Computed values

When P4/nmm HfSiS(001) on R-3m KErS2(10-14) is calculated with r²SCAN+rVV10 with HSE06 band edges (remark: this method failed a lab check: a barrier's change between two metals on one substrate; 4f levels left out), the n-type Schottky barrier height is 2.29 eV and the p-type Schottky barrier height is 0.905 eV.

We ran r²SCAN+rVV10 with HSE06 band edges on the rhombohedral RbErS2(10-14)/cubic SrF2(110) interface, coincidence cell 2 (remark: 4f levels left out) and found that its VBO (film relative to the substrate) is 4.81 eV and its CBO (film relative to the substrate) is -1.10 eV.

We ran r²SCAN+rVV10 on tetragonal SnO2(110) covered by orthorhombic Ba5Sb4(100) and found that its ideal work of separation is 1.90 J/m^2, its shortest distance across the interface is 2.39 Å and its interface dipole is -1.70 eV.

We ran r²SCAN+rVV10 with HSE06 band edges on the tetragonal SrWO4(001)/cubic CuCl(100) interface and found that its VBO (film relative to the substrate) is -3.21 eV and its CBO (film relative to the substrate) is 0.373 eV.

We ran r²SCAN+rVV10 with HSE06 band edges on P-3m1 Ta2C(0001) on I-42m Cu2ZnGeS4(001) (remark: this method failed a lab check: a barrier's change between two metals on one substrate) and found that its n-type Schottky barrier height is 0.982 eV and its p-type Schottky barrier height is 0.679 eV.

We ran a learned potential, on a structure that it relaxed and DFT didn't on Hf2TiN3 [I4/mmm, no. 139] (partner: Mg(0001), face: (0 0 1)) and found that its adhesion work with the magnesium (0001) surface predicted by a machine-learned interatomic potential on its own optimized geometry, without DFT optimization is 1.03 J/m^2, its wetting ratio with the magnesium (0001) surface predicted by a machine-learning force field on a geometry optimised by that force field and not by DFT is 0.80 and its interfacial energy γ_int against Mg(0001) computed and optimized with a machine learning interatomic potential without DFT optimization is 1.16 J/m^2.

When C2/m NbAs2(10-1) on Fm-3m SrS(100) is calculated with r²SCAN+rVV10 with HSE06 band edges (remark: this method failed a lab check: a barrier's change between two metals on one substrate), the n-type Schottky barrier height is 2.61 eV and the p-type Schottky barrier height is 0.808 eV.

When I4/m Zr5Te4(110) on P63/mcm Zr5Si3(10-10) is calculated with r²SCAN+rVV10, the ideal work of separation is 2.22 J/m^2, the shortest distance across the interface is 2.84 Å and the contact potential difference Φ(film) − Φ(substrate) is 0.0174 eV.

When Lu5Ga3 [P63/mcm, no. 193] (no spin) is calculated with r2SCAN meta-GGA, the mean atomic volume is 23.8 Å³ per atom.

We ran r²SCAN+rVV10 with HSE06 band edges on the rhombohedral ZnGeO3(0001)/trigonal Ge2As2Te5(0001) interface and found that its VBO (film relative to the substrate) is -1.49 eV and its CBO (film relative to the substrate) is 2.52 eV.

When tetragonal MoSi2(101) covered by tetragonal VNi3(101), coincidence cell 3 is calculated with r²SCAN+rVV10, the ideal work of separation is 4.62 J/m^2, the shortest distance across the interface is 2.14 Å and the contact potential difference Φ(film) − Φ(substrate) is -0.491 eV.

We ran r2SCAN meta-GGA on a-ZrO2 with a Ti3Be metal gate (remark: a learned potential made the glass; this method failed a lab check: effective work function on HfO₂) and found that its effective work function is 3.77 eV.

We ran r²SCAN+rVV10 with HSE06 band edges on PbI2 on Sb2Te2Se (remark: this method failed a lab check: barrier for holes) and found that its VBO (bottom layer relative to the top layer) is 1.60 eV.

When a-Al2O3 with a W3Al metal gate is calculated with r2SCAN meta-GGA (remark: a learned potential made the glass; this method failed a lab check: effective work function on HfO₂), the effective work function is 3.82 eV.

When Pbcn CaB2O4(101) on R-3c TeO3(11-20) is calculated with r²SCAN+rVV10, the ideal work of separation is 1.05 J/m^2, the shortest distance across the interface is 1.63 Å and the interface dipole is -1.12 eV.

We ran r²SCAN+rVV10 on pyrite-type RuTe2(111) covered by hexagonal WB2(0001) (remark: this method failed a lab check: work of separation) and found that its ideal work of separation is 3.02 J/m^2.

We ran r²SCAN+rVV10 on Fm-3m Pt(100) on P-421c Pd4S(110), fit 4 and found that its ideal work of separation is 3.88 J/m^2, its shortest distance across the interface is 2.65 Å and its contact potential difference Φ(film) − Φ(substrate) is 0.989 eV.

When the tetragonal SrHCl(001)/orthorhombic LaOS(111) interface, coincidence cell 2 is calculated with r²SCAN+rVV10 with HSE06 band edges, the VBO (film relative to the substrate) is -3.21 eV and the CBO (film relative to the substrate) is -0.682 eV.

When a GaAs/InP heterostructure, (001) orientation, at the in-plane lattice constant of In0.25Ga0.75As is calculated with HSE06+SOC, the CBO (second layer relative to the first layer) is -0.0315 eV, the VBO (first layer relative to the second layer) is 0.417 eV, the theoretical bandgap of the first layer is 1.03 eV and the theoretical bandgap of the second layer is 1.41 eV. As measured, the interface of InP with GaAs has a conduction band offset of 0.43 eV (in size).

When orthorhombic Si2N2O(110) covered by orthorhombic NiSi(001) is calculated with r²SCAN+rVV10, the shortest distance across the interface is 1.75 Å and the interface dipole is -0.180 eV.

We ran an estimate of the branch point (r²SCAN) on β-K2SO4-type barium orthosilicate and found that its branch-point energy EBP above the valence-band edge is 2.82 eV.

When the CuAlO2(01−12)/Ir(111) interface is calculated with r²SCAN+rVV10 (remark: this method failed a lab check: a work of adhesion's change between two substrates), the ideal work of separation is 1.46 J/m^2, the interfacial work of adhesion (bounded above by 2γ of the metal) is 1.46 J/m^2 and the wetting angle θ is 120 °.

When hexagonal MoTe2(0001) covered by tetragonal SrGa4(112) is calculated with r²SCAN+rVV10 (remark: this method failed a lab check: work of separation), the ideal work of separation is 0.502 J/m^2.

When tetragonal Cu2ZnGeSe4(001) contacted by B2 TbMg(100) is calculated with r²SCAN+rVV10 with HSE06 band edges (remark: this method failed a lab check: a barrier's change between two metals on one substrate; 4f levels left out), the n-type Schottky barrier height is 0.105 eV and the p-type Schottky barrier height is 0.690 eV.